Simulation summary

Q: What does r²SCAN give for In substituting for Cd in CdMg3O4 (Amm2) (1 in 4) (remark: doubtful: it includes the strain energy of another functional's geometry)?
A: The substitution energy is 0.0 eV.

Task: estimate the GGA-PBE result for P-site As in MoP (P3m1) (site fraction 1/18).
Answer: substitution energy 1.0 eV

Task: estimate the r²SCAN result for Ir-site Al in rutile IrO2 (site fraction 1/8).
Answer: substitution energy -5.8 eV

Q: What does GGA-PBE give for Nb substituting for Ta in TaWS4 (P-3m1) (1 in 6) (remark: doubtful: it includes the strain energy of another functional's geometry)?
A: The substitution energy is 0.1 eV.